First-principles data

marokite (CaMn2O4) / r²SCAN / cohesive energy 5.34 eV per atom
orthorhombic CuGeO3 (Pmma), on the r2SCAN+U+rVV10 structure / GGA-PBEsol (remark: on the structure from r²SCAN+U+rVV10, of the electrons alone, at long wavelengths) / optical index n 2.47 / double refraction 0.726